Calculations on an O-site vacancy next to a Hf-site vacancy (V_O–V_Hf) in baddeleyite-type HfO₂ (charge -2, on the O site with 3 Hf at 2.04 to 2.14 Å, atom: Hf with 6 O at 1.92 to 2.25 Å, 2.3 Å from the defect) with r2SCAN meta-GGA yield a QTAIM atomic charge of Hf in the ground state of 2.59 e and a change in Hf Bader charge relative to the perfect crystal of -0.06 e.
Calculations on a Hf atom (in C2H8GaHfO3; bonded to 3 O, and to 2 O of the surface) of the adsorbed product of the step Hf-O-H* + GaMe3 → Hf-O-GaMe2* + CH4 (earlier: HfCl4 binds at O-H and loses Cl as HCl, then H2O replaces the grafted group's Cl with OH, releasing HCl (three times)) on α-cristobalite SiO₂(101) slab with single (Q3) silanols at a coverage of 4.9 nm⁻² (coverage 0.61 per nm²) with r2SCAN on r2SCAN+rVV10 geometries (remark: the product may have lower forms) yield a Q_Bader of Hf (ground state) of 2.60 e, a Bader charge on core-ionised Hf, counting the hole's positive charge of 2.77 e and a core-hole-induced increase in the adsorbate's Bader electron count (overestimates CT) of 0.32.